DFT results

At the DD-RSH-CAM level, monoclinic Br4Cl2Rb2Zr (C2/m, monoclinic) (+2% uniaxial strain along [010], other dimensions held) shows a calculated VBM–CBM gap of 5.77 eV.
At the DFT-PBEsol level, trigonal Ge6S5Se (P-3m1, trigonal) (remark: without LO-TO splitting) shows a top zone-centre optical mode of 255 cm-1.
According to DFT-PBEsol, trigonal CaGeIn (P3m1, trigonal) (on the lattice of BaInGe) has a (ρλ)_ab of 24.67 10⁻¹⁶ Ω m² and a c-axis resistivity–mean free path product of 16.83 10⁻¹⁶ Ω m².
At the DFT-PBEsol level, AgAuPbO2 (C2/c) (remark: doubtful) shows a low-frequency dielectric constant of 15.3.